Simulation summary

Cu5Co3 [P-6m2], P = 12 GPa; DFT-PBEsol; net magnetic moment μ 0.59 μB per atom